Computed values

| formula | case | theory | remark | result |
|---|---|---|---|---|
| SiO₂(101) surface (α-cristobalite) bearing 4.9 OH/nm² as single silanols | reaction O-HfCl3* + HCOOH → O-HfCl2(O2CH)* + HCl (co-reactant's ligand exchange; following O-H* + HfCl4 → O-HfCl3* + HCl; the grafted Hf is bonded to one O and one OH of the surface), 1.63 nm² cell | r²SCAN+rVV10 | this method missed its lab check on barriers; the saddle may be that of another motion | activation energy with respect to the adsorbed reactant 0.97 eV; transition state energy with respect to the isolated reactants -0.14 eV; E_b,rev referenced to the adsorbed products 0.04 eV; overall barrier height, largest energy difference between any state and a later, higher one, counting desorption 1.17 eV |
| otherwise H-terminated Si(001)-(2×1) | reaction SiHCl3(g) → SiCl3* + H* (dissociative adsorption) at the two atoms of one dimer (bare Si and bare Si), 2.36 nm² cell | r²SCAN+rVV10 | this method missed its lab check on barriers | activation energy with respect to the adsorbed reactant 0.32 eV; transition state energy with respect to the isolated reactants -0.04 eV; E_a,rev 2.53 eV; maximum uphill energy along the reaction pathway, from any state to any later one 0.32 eV |